- cubic NbAlPb2O6 (space group Fm-3m, #225): vdW-DF2 harmonic average of the effective mass of holes over crystal directions 0.507 m_0, G_Hill 80.14 GPa, VRH Young's modulus 205.4 GPa, C11 229.0 GPa, C12 121.0 GPa
- trigonal PtNaO6I (space group P312, #149): TM harmonic average of the effective mass of holes over crystal directions 2.988 m_0